monoclinic SnPd3Ag2 [C2/m, monoclinic], (010) surface, 4.2 Å thick film by PET-OMAD-S (machine-learned potential) -> surface energy per unit area 1.3 J m⁻²